| crystal | space group | system | functional | remark | result | lab value |
|---|---|---|---|---|---|---|
| Li$_{2}$ScTl | R$\bar{3}$m, rhombohedral | - | DFT-r2SCAN | - | energy of formation -0.26 eV per atom | - |
| Rb$_{2}$Cu$_{2}$ZrS$_{4}$ | C2/m, monoclinic | - | DFT-r2SCAN | - | calculated least direct gap 0.16 eV | - |
| Ca$_{5}$Ti$_{5}$Ge$_{2}$F$_{38}$ | P$\bar{1}$, triclinic | - | r2SCAN+U | - | density 2.83 g/cm³; energy above competing phases 7 meV/atom | - |
| ZrTiAsTe | P3m1, trigonal | - | DFT-r2SCAN | the magnetic order is undecided | largest atomic moment 0.83 μB; magnetisation 0.17 T; size of the spin polarisation at Fermi level 33 %; lead of parallel spins over the best other order -1 meV per magnetic atom | - |
| tetragonal copper chromite | I4$_{1}$/amd, tetragonal | - | r2SCAN+U | - | density 5.40 g/cm³; energy above competing phases 15 meV/atom | density = 5.4 g/cm³ (tetragonal, 298 K) |
| CsBa$_{2}$Cr$_{2}$F$_{11}$ | I4/mmm, tetragonal | - | r2SCAN+U | - | energy of formation -3.56 eV per atom | - |
| PtAu$_{7}$In$_{2}$ | Amm2, orthorhombic | - | DFT-r2SCAN | - | net moment 0.00 μB per atom | - |
| Ba$_{2}$VSi$_{2}$O$_{7}$I | P4bm, tetragonal | - | r2SCAN+U | - | density 4.92 g/cm³; energy above competing phases 65 meV/atom | - |
| RbLiAl$_{2}$Se$_{4}$ | P3$_{1}$, trigonal | - | HSEsol | - | energy above competing phases 54 meV/atom | - |
| LuZnPS | P6$_{3}$mc, hexagonal | start: r²SCAN | G₀W₀@r2SCAN | - | least direct gap by G0W0 from r2SCAN 3.34 eV; excess of the least direct gap over the band gap by G0W0 from r2SCAN 1.36 eV | - |
| YbMgGe | P$\bar{6}$2m, hexagonal | - | DFT-r2SCAN | - | shear modulus 47 GPa; Young's modulus 111 GPa | - |
| 2H-BaMnO3 | P63/mmc | - | r2SCAN+U | - | energy of formation -2.54 eV per atom | - |